Computed values

Crystal  Space group  Theory  Result
Sc4NiCu2Al  R-3m  r²SCAN  E_f -0.37 eV atom⁻¹
cesium aluminum fluoride (Cs3Al2F9)  P6_3/mmc  r²SCAN  K/G 2.15; longitudinal sound velocity 3.18 km s⁻¹; transverse sound velocity 1.70 km s⁻¹; Debye sound velocity vD 1.90 km s⁻¹; Debye temp. 218 K; κph,min 0.54 W/m·K
C15H14Cl2FNO3  P-1  r2SCAN+rVV10 shifted to the HSE06 gap  n(589 nm) at 39° from c 1.64; n (λ = 589 nm, E at 34° to a) 1.71; RI at 589 nm (vibration direction 24° from b) 1.92
CaInBi intermetallic  Cmcm  r2SCAN+rVV10  EFG tensor eigenvalue Vzz for Ca 0.72 ×10²¹ V/m²; ηQ(Ca) 0.38; Ca quadrupolar coupling magnitude 0.712 MHz; highest nuclear quadrupole resonance frequency of calcium 0.150 MHz; EFG tensor eigenvalue Vzz for In 15.5 ×10²¹ V/m²; ηQ(In) 0.79
ZrRh5In2 intermetallic  I4/mmm  r²SCAN  average volume per atom 15.9 Å^3/atom
Ba3Mg2Sb4  C2/m  r2SCAN+rVV10  average volume per atom 35.1 Å^3/atom
Mg3AgIn12 intermetallic  P4/mmm  r²SCAN  unscreened Drude plasma energy 8.29 eV; unscreened plasma energy (minimum over polarisation directions) 8.06 eV; lowest bulk plasmon energy 11.28 eV; localized surface plasmon resonance quality factor −ε1/ε2 at 633 nm 2.4; solar absorptance of an opaque sample 11 %; visible light transmission (VLT) through a 10 nm film 15 %
Rb3Na2AuP2  P63/mmc  r2SCAN+rVV10  mean Rb Bader volume 30.1 Å^3; mean Na Bader volume 13.1 Å^3; mean Au Bader volume 35.3 Å^3; mean P Bader volume 47.2 Å^3